DFT results

Q: What does r2SCAN+rVV10 give for TiTa8 (space group I4/mmm)?
A: The elongation of the crystal's equilibrium form is 1.02, the flatness of the equilibrium crystal shape is 1, the area-weighted mean surface energy from the Wulff construction is 2.79 J/m², the formation energy of a 5 nm nanoparticle is 0.418 eV/atom and the sphericity of the equilibrium crystal shape is 0.96.

Q: What does r²SCAN give for the (111) face of Ba2CuSn3 (space group Fmmm)?
A: The surface energy γ is 0.56 J/m².

Task: estimate the NEVPT2 result for NaMg30AlO32 (space group P4/mmm).
Answer: Ni²⁺ ³A_2 → ³T_2 transition energy 1.152 eV, position of the ³A_2(³F) → ³T_1(³F) band of Ni²⁺ 2.02 eV and energy of the ³T_1(³P) absorption band of Ni²⁺ 3.57 eV

Q: What does r²SCAN give for a neutral Fe vacancy in Fe4Ni5 (space group I4/mmm) (Fe-rich)?
A: The formation energy E_f is 1.93 eV.

Task: estimate the r2SCAN+rVV10 result for Sc3C (space group R-3m).
Answer: modulus of rigidity (G) 34 GPa and elastic modulus 88 GPa

Q: What does HSE give for K2NiP2 (space group Cmcm)?
A: The calculated electronic band gap is 1.85 eV.

Q: What does r²SCAN give for the (10-1) face of ScRh16Pt7 (space group Cm)?
A: The surface energy γ is 2.41 J/m².

Task: estimate the r²SCAN result for Ge5Te6 (space group C2/m).
Answer: ΔH_f 0.00 eV/atom